Q: What does DFT (r2SCAN) give for GeN8PbSi4 in I-4 (shear strain of +3% between the [100] and [001] directions)?
A: The strain energy is 4.650 meV atom⁻¹ and the τ_shear is 4.619 GPa.

Task: estimate the DFT (PBEsol) result for intermetallic FeCo9Pd2 in P3m1 (keeping the FeCo9Ni2 lattice).
Answer: K_0 321 GPa

Task: estimate the DFT (PBEsol) result for Au3BrI2 in Imm2.
Answer: atomic volume 31.4 A^3/atom

Q: What does DFT (PBEsol) give for a free-standing 2D crystal of HfSn3Se8 (hafnium tin selenide)?
A: The average nearest-neighbor distance ⟨d_NN⟩ is 2.689 angstrom, the height difference Δz between the highest and lowest atoms is 3.214 angstrom, the length of lattice vector a is 3.760 angstrom, the lattice parameter b is 13.22 angstrom and the mean Hf-site bond distance (CN = 6) is 2.675 angstrom.

Q: What does GFN1-xTB (tight binding) give for Ge5Si4C in Imm2?
A: The electronic DOS in a window of about ±0.2 eV centered on the Fermi energy is 0.054 states/eV per atom.

Q: What does SevenNet-l3i5 (machine-learned potential) give for LaYAl2O6 (lanthanum yttrium aluminum oxide) in R32?
A: The frequency of the lowest Γ-point optical mode (negative values denote imaginary frequencies) is -85.42 1/cm.

Q: What does DFT (r2SCAN) give for intermetallic Ir3Rh3Pt2Al8 in Fmm2 (Fmm2-ordered, unlike-pair fraction 43%)?
A: The enthalpy of formation is -1.06 eV/atom.

Q: What does DFT (PBEsol) give for BiTlF6 (bismuth thallium fluoride) in Fm-3m?
A: The atomic volume is 21.4 A^3/atom.

Q: What does mBEEF give for intermetallic MnCo4Al2Cd in Pmmm?
A: The electronic DOS in a window of about ±0.2 eV centered on the Fermi energy is 0.469 states/eV per atom, the near-E_F spin polarization is 20.47 % and the maximum atom-resolved spin moment is 3.100 μB.

Task: estimate the r²SCAN+D3(BJ) result for C3H3BrN2O3 in P2_1/m ((100) in-plane biaxial strain of +0.5%).
Answer: computed E_g (direct) 3.330 eV

Task: estimate the DFT (PBEsol) result for PbS2 (lead sulfide) in Pnma.
Answer: computed E_g (direct) 0.387 eV

Task: estimate the PET-OMat-S (machine-learned potential) result for Au8Mg3 in C2/m.
Answer: frequency of the lowest Γ-point optical mode (negative values denote imaginary frequencies) 40.35 1/cm

Task: estimate the DFT-LDA result for Na3CrF6 (sodium chromium fluoride) in P-31c.
Answer: maximum atom-resolved spin moment 2.962 μB

Task: estimate the PET-MAD-S 1.6 (machine-learned potential) result for WSe3 (tungsten selenide) in C2/m (remark: doubtful).
Answer: maximum zone-centre vibrational frequency of the computational cell 305.0 1/cm

Task: estimate the PET-MAD-S 1.6+D3(BJ) (machine-learned potential) result for Ti4SnS10 (titanium tin sulfide) in C2/m ((001) in-plane biaxial strain of +2.4%).
Answer: strain energy 6.566 meV atom⁻¹ and mean in-plane stress (negative in compression) 2.011 GPa

Q: What does HSE06+D3(BJ) give for C5H10N2O5 in C2/c (P = 1 GPa)?
A: The computed E_g (direct) is 6.369 eV.

Task: estimate the DFT-LDA result for intermetallic PdCu2In2 in R-3m.
Answer: enthalpy of formation -0.14 eV/atom

Task: estimate the DFT (r2SCAN) result for BaCaMg4P4 (barium calcium magnesium phosphide) in Cmme.
Answer: effective mass of electrons 0.31 m_0

Task: estimate the DFT-LDA result for HfNb4 in C2/m.
Answer: electronic DOS in a window of about ±0.2 eV centered on the Fermi energy 1.442 states/eV per atom

Task: estimate the DFT (r2SCAN) result for Ga13C2 (gallium carbide) in R-3m.
Answer: mass per unit volume 5.303 g/cm^3, average nearest-neighbor distance ⟨d_NN⟩ 2.129 angstrom, length of lattice vector a 7.552 angstrom, lattice parameter c 17.70 angstrom and average distance from the Ga site to the atoms in its nearest-neighbour shell 2.530 angstrom

Q: What does DFT (PBEsol) give for Sr3Lu2O5Te in P4/mmm?
A: The K_0 is 83 GPa.

Task: estimate the DFT (PBEsol) result for intermetallic Ti2TaCu in I4/mmm.
Answer: enthalpy of formation 0.01 eV/atom

Q: What does SevenNet-l3i5 (machine-learned potential) give for intermetallic Hf3Mn2Ag in P4/mmm (P = 5 GPa)?
A: The atomic volume is 16.7 A^3/atom.

Q: What does revTPSS give for 211 MAX phase AlCV2?
A: The electronic DOS in a window of about ±0.2 eV centered on the Fermi energy is 0.553 states/eV per atom.

Task: estimate the DFT-LDA result for Hg2Se3Sn2Te in Amm2 (remark: doubtful: it includes the strain energy of another functional's geometry).
Answer: enthalpy of formation -0.16 eV/atom

Task: estimate the DFT (PBEsol) result for EuCu2Al in R-3m.
Answer: elastic constant C13 29.97 GPa, elastic constant C33 69.95 GPa, elastic constant C44 20.38 GPa, maximum atom-resolved spin moment 6.724 μB, polycrystalline Poisson's ratio ν (Hill average) 0.272 and polycrystalline P-wave velocity 3.979 km/s

Task: estimate the rVV10 result for C13H6F4O4Se in P212121.
Answer: computed E_g (direct) 2.467 eV

Q: What does CHGNet 0.3.0 (machine-learned potential) give for intermetallic ReAl in Pm-3m (keeping the MnAl lattice)?
A: The K_0 is 438 GPa.

Q: What does TASK give for ilmenite AgSbO3 in R-3 (remark: doubtful)?
A: The harmonic average of the effective mass of holes over crystal directions is 1.991 m_0.

Q: What does SevenNet-0 (machine-learned potential) give for intermetallic CrMnPt6 in P4/mmm ((110) in-plane biaxial strain of +1%)?
A: The atomic volume is 15.4 A^3/atom.

Task: estimate the DFT-LDA result for cubic perovskite AgF3Ni (remark: doubtful: the run may have ended in a false, metastable or unconverged electronic or spin state).
Answer: computed bandgap energy 0.00 eV

Q: What does hybrid DFT (HSE06) give for HfTiN (hafnium titanium nitride) in P4/nmm?
A: The atomic volume is 13.6 A^3/atom.